Simulation summary

With GGA-PBEsol, we obtain for NaAsS2 (space group C2/c, #15) a formation energy of -0.62 eV/atom.
Calculations on Pd2Ga3 (space group P-3m1, #164) with RPA@r2SCAN yield a formation energy of -0.57 eV/atom.
Calculations on Pt2PdZn4 (space group I4/mmm, #139) with r2SCAN+SOC yield a formation energy of -0.51 eV/atom.
Calculations on Ca3Fe2PbO9 (space group P-3m1, #164) with HSE yield a formation energy of -1.74 eV/atom.
Calculations on Mg2AuN (space group R3m, #160) with mBEEF yield a formation energy of -0.70 eV/atom.
With r2SCAN+rVV10, we obtain for K2PbI4 (space group C2/m) (remark: doubtful: it includes the strain energy of another functional's geometry) a formation energy of -1.48 eV/atom.
Calculations on Pt3IrSi2 (space group Cm, #8) with GGA-PBEsol (remark: doubtful: it relaxed to a cell whose proportions differ from the given one's by over 8%) yield a formation energy of -0.75 eV/atom.
With r²SCAN, we obtain for TiRuV2N4 (space group P3m1, #156) a formation energy of -0.91 eV/atom.